DFT results

1. Cu<sub>3</sub>AuGe in Cmcm, No. 63: DFT (r2SCAN) permittivity at 633 nm (ε1) -13, permittivity at 633 nm (ε2) 14
2. TiNbSi<sub>2</sub>P<sub>2</sub> in P4mm, No. 99: DFT (r2SCAN) absorption of a small sphere in water (400 to 700 nm) 6.8 μm²/μm³, absorption of a small sphere in water (700 to 1350 nm) 4.8 μm²/μm³
3. Rb<sub>3</sub>Sr<sub>2</sub>NpO<sub>6</sub> in C2/m, No. 12: DFT (r2SCAN) sizes of spin moments (with spin-orbit coupling, Np) 1.71 μB, net spin moment (with spin-orbit coupling) 1.87 μB per formula unit
4. Zr<sub>6</sub>Pd<sub>5</sub>Au in C2/m, No. 12: DFT (r2SCAN) states at the Fermi level 0.87 per eV per atom
5. Rb<sub>3</sub>HTe<sub>2</sub>O<sub>8</sub> in C2/m, No. 12: r2SCAN with spin–orbit coupling valence spin splitting 0.00 meV, valence spin splitting coefficient α 0.00 eV Å, conduction spin splitting 0.00 meV, conduction spin splitting coefficient α 0.00 eV Å
6. MgGeI<sub>4</sub> in C2/m, No. 12: r2SCAN+rVV10 electron mass within layers 0.32 m_e, electron density of states mass 0.63 m_e, effective density of conduction states at 300 K 1.3e+19 per cm³, distance to the next conduction band 0.43 eV, hole mass 0.95 m_e, hole mass within layers 0.85 m_e
7. RuRhPt6 in P4/mmm: DFT (r2SCAN) net moment 0.00 μB/atom
8. Ag<sub>2</sub>BiAsS<sub>4</sub> in Imma, No. 74: r2SCAN shifted to the HSE06 gap refractive index at 589 nm (along a) 5.24, refractive index at 589 nm (along b) 4.85, refractive index at 589 nm (along c) 5.23
9. LaMg<sub>3</sub>Bi<sub>3</sub> in R-3, No. 148: r2SCAN+rVV10 elastic constant (C11) 68.2 GPa, elastic constant (C12) 23.5 GPa, elastic constant (C13) 21.4 GPa, elastic constant (C33) 63.9 GPa, elastic constant (C44) 27.7 GPa, elastic constant (C14) 1.3 GPa
10. MgNbFeIr in F-43m, No. 216: DFT (r2SCAN) volume 15.1 Å³/atom
11. monoclinic CsRbHfO3 in C2/c, monoclinic: DFT (r2SCAN) mean Bader basin volume (Cs) 36.4 Å³, mean Bader basin volume (Rb) 24.6 Å³, mean Bader basin volume (Hf) 11.7 Å³, mean Bader basin volume (O) 18.2 Å³
12. Mg3Pd6Cu in P21/m: DFT (r2SCAN) mean Bader basin volume (Mg) 5.4 Å³, mean Bader basin volume (Pd) 20.3 Å³, mean Bader basin volume (Cu) 12.0 Å³
13. Ta<sub>2</sub>VGa<sub>2</sub> in P4/mbm, No. 127: DFT (r2SCAN) energy of formation -0.27 eV/atom
14. Heusler Ru<sub>2</sub>TiSn: DFT (r2SCAN) mean Bader basin volume (Ru) 18.2 Å³, mean Bader basin volume (Ti) 9.3 Å³, mean Bader basin volume (Sn) 15.4 Å³
15. Sc<sub>2</sub>O<sub>2</sub>(SeO<sub>3</sub>) in P2<sub>1</sub>/c, No. 14: DFT (r2SCAN) mean Bader charge (Sc) 2.12 e, mean Bader charge (Se) 2.13 e, mean Bader charge (O) -1.27 e
16. Ca<sub>2</sub>Pd<sub>4</sub>GaSn<sub>3</sub> in P-4m2, No. 115: DFT (r2SCAN) interband ε2 (0.5 eV) 82, interband ε2 (0.75 eV) 46, interband ε2 (1 eV) 28, interband ε2 (1.25 eV) 22, interband ε2 (1.5 eV) 16, interband ε2 (2 eV) 8.8
17. Ba<sub>2</sub>CuZn<sub>7</sub> in P-4m2, No. 115: DFT (r2SCAN) energy of formation -0.16 eV/atom
18. Sc6Si2Te3Se in C2/m: hybrid DFT (HSE06) calculated band gap 0.00 eV
19. Tl<sub>4</sub>CdU<sub>3</sub>O<sub>12</sub> in Im-3m, No. 229: DFT (r2SCAN) volume 16.1 Å³/atom
20. K<sub>3</sub>Na(NO<sub>3</sub>)<sub>2</sub> in P-3m1, No. 164: DFT (r2SCAN) energy above hull 44 meV/atom, cohesive energy 3.59 eV/atom, density 2.41 g/cm³
21. BaLaInO<sub>4</sub> (barium lanthanum indate) in P2<sub>1</sub>/c, No. 14: DFT (r2SCAN) elastic constant (C46) -0.8 GPa
22. Y<sub>6</sub>C<sub>4</sub>Te in Cmcm, No. 63: DFT (r2SCAN) mean interband ε2 from 800 to 2500 nm 13
23. LiAlI<sub>4</sub> (lithium aluminum iodide) in I-4, No. 82: r2SCAN+rVV10 shear modulus 5.4 GPa, Young's modulus 13.7 GPa, Poisson ratio 0.27, density 3.91 g/cm³, hydrostatic bulk modulus 9.5 GPa, universal anisotropy index 1.7
24. Hf<sub>4</sub>WZn<sub>3</sub> in P4/mmm, No. 123: DFT (r2SCAN) states at the Fermi level per eV per atom of its element (Hf 5d) 0.57, states at the Fermi level per eV per atom of its element (W 5d) 0.55, states at the Fermi level per eV per atom of its element (Zn 3d) 0.010